Calculated properties

Neutral V_{K} (site 2 of 2) in K₂YBiS₄ (space group P2/m, monoclinic) (relative to the pure elements, supercell of 32 atoms) was studied in optB86b-vdW (remark: doubtful: it includes the strain energy of another functional's geometry), where its energy of formation equals 3.55 eV. Within DFT (r2SCAN), Sc_{Y} (next to 7 Pd) in Y₄Pd₃Cu (space group Pmm2, orthorhombic) (substitution level 1/16) is found to have a DOS within ~0.4 eV of EF of 0.653 states/eV per atom. Within SOGGA11, CsPbBr3 (space group R-3c) is found to have a theoretical largest Eg near the Fermi energy of 2.776 eV and a theoretical electronic gap between occupied and empty levels of 2.776 eV. Within LAK, neutral Heᵢ in RbC₃O₃ (space group C2/m, monoclinic) (28-atom simulation cell) is found to have a median optical excitation energy of 1.751 eV.